Computed values

With HSE06, we obtain for O8 Sb1 V1 Y2 (#119) (on the lattice of Y2VAsO8) a calculated smallest direct gap of 5.353 eV. Calculations on AlNbO4 (F-43m) with BLYP yield a calculated smallest direct gap of 4.693 eV.